DFT results

| crystal | space group | method | remark | Mo₄FeCoB₄–Cr₄FeCoB₄ mixing energy (P4/m endmembers as reference) [meV per atom] |
|---|---|---|---|---|
| Cr3MoFeCoB4 | Pm | PBEsol | doubtful: it includes the strain energy of another functional's geometry | 20.92 |